Task: estimate the r2SCAN meta-GGA result for the (11-20) surface plane of Fe4CoGa2 (R-3m).
Answer: surface energy 1.89 J/m²

Q: What does r²SCAN+rVV10 give for the (100) surface plane of fcc aluminum?
A: The surface energy is 1.24 J/m².
As measured, Al (Fm-3m) has a mean surface energy of 1.1 J/m² (300 K, approximate).

Task: estimate the r2SCAN meta-GGA result for the (010) surface plane of AuSi15C16 (Cm).
Answer: surface energy 2.47 J/m²

Q: What does DFT (PBEsol) give for the (110) surface plane of Sc2GaAl (Fm-3m)?
A: The surface energy is 1.30 J/m².

Q: What does r2SCAN meta-GGA give for the (111) surface plane of In4GeS4 (Pa-3)?
A: The surface energy is 0.58 J/m².

Q: What does r²SCAN+rVV10 give for the (010) surface of Ga5As3Te3 (Cm)?
A: The surface energy is 0.63 J/m².

Q: What does r2SCAN meta-GGA give for the (101) surface plane of Mg2NF (I41/amd)?
A: The surface energy is 1.07 J/m².

Task: estimate the r2SCAN meta-GGA result for the (021) surface of ScCo3Zn9 (C2/m).
Answer: surface energy 1.40 J/m²